Calculated properties

When Ti8CoSb2 [No. 12] is calculated with DFT-r2SCAN, the formation energy from the elements is -0.30 eV per atom.
When In2Ga3Sn [No. 15] is calculated with DFT-r2SCAN, the formation energy from the elements is 0.12 eV per atom.
We ran DFT-r2SCAN on Sc2Ni4GaSi3 [No. 115] and found that its formation energy from the elements is -0.75 eV per atom.
When K3Tl4AgCl8 [No. 166] is calculated with r²SCAN+rVV10, the formation energy from the elements is -1.51 eV per atom.
We ran DFT-r2SCAN on NaAcCr2O8 [No. 119] and found that its formation energy from the elements is -2.41 eV per atom.
When Ba7Ti(BO3)6 [R-3] is calculated with DFT-r2SCAN, the formation energy from the elements is -3.05 eV per atom.
When C17H11Cl2CuHgN5 [No. 2] is calculated with r²SCAN+rVV10, the formation energy from the elements is 0.00 eV per atom.
We ran DFT-r2SCAN on cubic perovskite barium ruthenium trioxide [No. 221] and found that its formation energy from the elements is -2.02 eV per atom.
We ran DFT-r2SCAN on Rh5Ga2Sb [Pbam] and found that its formation energy from the elements is -0.48 eV per atom.
When PrPdSb [P63/mmc] is calculated with DFT-r2SCAN, the formation energy from the elements is -1.20 eV per atom.
When Sr3Ni6Sb4P2 [Immm] is calculated with DFT-r2SCAN, the formation energy from the elements is -0.67 eV per atom.
We ran r²SCAN+U on Ga2CrVO6 [R3] and found that its formation energy from the elements is -2.28 eV per atom.
We ran DFT-r2SCAN on Ce5Nd3N8 [R-3m] and found that its formation energy from the elements is -1.67 eV per atom.
When Ag4Al7 [No. 1] is calculated with DFT-r2SCAN, the formation energy from the elements is 0.02 eV per atom.
We ran DFT-r2SCAN on Na3LiCe3S8 [No. 166] and found that its formation energy from the elements is -1.77 eV per atom.
We ran DFT-r2SCAN on U2O2Se [No. 164] and found that its formation energy from the elements is -2.89 eV per atom.